{"compound": "yttrium iridium silicide Y2IrSi2", "space_group": "C2/m", "system": "(010) surface plane, Y2IrSi2-terminated, with Y2IrSi2 beneath", "method": "r2SCAN meta-GGA", "E_surf [J m⁻²]": 1.82}
{"compound": "EuAuSb", "space_group": "P63/mmc", "system": "(0001) surface, ending in half a plane of Eu over AuSb", "method": "r2SCAN+rVV10", "E_surf [J m⁻²]": 1.00}
{"compound": "double perovskite TaAlSr2O6", "system": "(311) surface plane, terminated by half a layer of Ta, with SrO3 beneath", "method": "r2SCAN meta-GGA", "E_surf [J m⁻²]": 1.48}
{"compound": "thallium terbium selenide TlTbSe2", "space_group": "R-3m", "system": "(10-14) surface plane, Se-terminated, with TlTb beneath", "method": "r2SCAN+rVV10", "E_surf [J m⁻²]": 0.51}